First-principles data

rev-vdW-DF2 gives ordered CdS₀.₅Se₀.₅ in P4/nmm, No. 129 a density of states within about 0.2 eV of the Fermi level of 0.177 states/eV per atom.
DFT (PBEsol) predicts that ordered Sn₀.₅Si₀.₅Pb₃ in Amm2, No. 38 has a density of states within about 0.2 eV of the Fermi level of 0.498 states/eV per atom.
DFT (PBEsol) gives Na₂Li₂MoO₄ in C2/m, No. 12 a density of states within about 0.2 eV of the Fermi level of 0.363 states/eV per atom and a spin polarisation near the Fermi level of 97.55 %.
hybrid DFT (HSE06) gives SrMoO3 in Imma (+6.75% shear strain between [100] and [001]) a density of states within about 0.2 eV of the Fermi level of 0.322 states/eV per atom, an energy relative to the unstrained cell of 18.34 meV/atom and a shear stress of 6.465 GPa.
TPSS gives CoPtNiSi₃ in Pmm2, No. 25 a density of states within about 0.2 eV of the Fermi level of 0.539 states/eV per atom.
vdW-DF2 predicts that Ca₂CuO₃ in Immm, No. 71 has a density of states within about 0.2 eV of the Fermi level of 0.120 states/eV per atom.
LAK gives CdIn₇ in Fm-3m, No. 225 (remark: doubtful) a density of states within about 0.2 eV of the Fermi level of 0.329 states/eV per atom.
DFT (r2SCAN) predicts that MoRh2Pt in Pmm2 has a density of states within about 0.2 eV of the Fermi level of 1.018 states/eV per atom and a mean Fermi velocity of 3.615 10⁵ m/s.
hybrid DFT (HSE06) gives TiSi in Cmmm (+1% uniaxial strain along [001]) a density of states within about 0.2 eV of the Fermi level of 0.388 states/eV per atom, a mean Fermi velocity of 5.500 10⁵ m/s, an energy relative to the unstrained cell of 0.476 meV/atom and a uniaxial stress, positive in tension of 1.257 GPa.
WC predicts that VIr₃ in Pm-3m, No. 221 has a density of states within about 0.2 eV of the Fermi level of 0.563 states/eV per atom and a mean Fermi velocity of 4.717 10⁵ m/s.
vdW-DF3-opt1 predicts that HfNi2Al5 in I4/mmm has a density of states within about 0.2 eV of the Fermi level of 0.302 states/eV per atom.
WC gives Hf₄InC₂Sb in P-6m2, No. 187 (external pressure of 5 GPa) (remark: doubtful: the average over energy may be far from the value at the Fermi level itself, and can even change the other way) a density of states within about 0.2 eV of the Fermi level of 0.335 states/eV per atom.
DFT (r2SCAN) gives Ta₅Nb in P-3m1, No. 164 ([0001] axis strained uniaxially by -0.75%) a density of states within about 0.2 eV of the Fermi level of 1.196 states/eV per atom, an energy relative to the unstrained cell of 0.698 meV/atom and a uniaxial stress, positive in tension of -1.513 GPa.
vdW-DF3-opt2 predicts that Sr₂Os₄GeP₃ in Amm2, No. 38 has a density of states within about 0.2 eV of the Fermi level of 0.387 states/eV per atom.
DFT (r2SCAN) predicts that CdLaAu2Zn2 in P-3m1 (+1.5% uniaxial strain along [11-20]) has a density of states within about 0.2 eV of the Fermi level of 0.511 states/eV per atom, an energy relative to the unstrained cell of 1.487 meV/atom and a uniaxial stress, positive in tension of 1.486 GPa.
mBEEF gives Zr₄Ti₂BSb₂ in Amm2, No. 38 (+2% (100) biaxial strain) a density of states within about 0.2 eV of the Fermi level of 0.410 states/eV per atom.
TASK gives CdSbP in R3m, No. 160 a density of states within about 0.2 eV of the Fermi level of 0.322 states/eV per atom and a mean Fermi velocity of 9.047 10⁵ m/s.
DFT (PBEsol) gives MgLa₂Co₂ in Cmmm, No. 65 ([001] axis strained uniaxially by -2.4%) a density of states within about 0.2 eV of the Fermi level of 1.264 states/eV per atom, a spin polarisation near the Fermi level of -31.62 %, a largest spin moment on one atom of 0.722 μB, an energy relative to the unstrained cell of 2.216 meV/atom and a uniaxial stress, positive in tension of -0.840 GPa.
mBEEF predicts that Au4SrAs2 in R-3m has a density of states within about 0.2 eV of the Fermi level of 0.263 states/eV per atom.
LAK predicts that Hf₄N₃ in R-3m, No. 166 (+3% (0001) biaxial strain) has a density of states within about 0.2 eV of the Fermi level of 0.282 states/eV per atom.
rVV10+U gives Rb2WBr6 in Fm-3m a density of states within about 0.2 eV of the Fermi level of 1.136 states/eV per atom.
DFT (r2SCAN) predicts that Si₇C in Pm, No. 6 (with the lattice vectors of Ge₇C) has a density of states within about 0.2 eV of the Fermi level of 0.045 states/eV per atom.
optB88-vdW gives CaMn₂C₂ in Fddd, No. 70 (collinear AFM, moments changing sign from one (010) plane to the next) a density of states within about 0.2 eV of the Fermi level of 1.106 states/eV per atom and a largest spin moment on one atom of 0.000 μB.
mBEEF predicts that YScAu₂Si₂ in P3m1, No. 156 (external pressure of 12 GPa) has a density of states within about 0.2 eV of the Fermi level of 0.425 states/eV per atom.
rev-vdW-DF2 gives SbPTe in P4/nmm, No. 129 (remark: doubtful) a density of states within about 0.2 eV of the Fermi level of 0.599 states/eV per atom.
hybrid DFT (HSE06) predicts that MgTaPdAu in P4mm, No. 99 has a density of states within about 0.2 eV of the Fermi level of 0.464 states/eV per atom and a mean Fermi velocity of 6.941 10⁵ m/s.
r2SCAN+SOC predicts that ZrRuSi in P-62m has a density of states within about 0.2 eV of the Fermi level of 0.429 states/eV per atom.
WC predicts that TaAg₆Sb in P4/mmm, No. 123 has a density of states within about 0.2 eV of the Fermi level of 0.749 states/eV per atom.
r2SCAN+rVV10 predicts that Y₂NiZn in P2₁/m, No. 11 ([001] axis strained uniaxially by +1.6%) has a density of states within about 0.2 eV of the Fermi level of 0.860 states/eV per atom.
v2-sregTM gives La₄Ir₃Zn in Pmm2, No. 25 a density of states within about 0.2 eV of the Fermi level of 0.650 states/eV per atom.
DFT (PBEsol) predicts that L10 NiFe in P4/mmm, No. 123 (under +3.38% shear between [100] and [001]) has a density of states within about 0.2 eV of the Fermi level of 0.648 states/eV per atom, a mean Fermi velocity of 4.482 10⁵ m/s, a spin polarisation near the Fermi level of -31.36 %, a largest spin moment on one atom of 2.531 μB, an energy relative to the unstrained cell of 5.645 meV/atom and a shear stress of 4.926 GPa. Measurements on unstrained Fe0.5Ni0.5 (alloy, Fm-3m) find an ordered moment of 2.6 μB (for Fe, neutron diffraction and magnetometry).
DFT (PBEsol) predicts that Pd₂Zn₃ in P-3m1, No. 164 has a density of states within about 0.2 eV of the Fermi level of 0.371 states/eV per atom.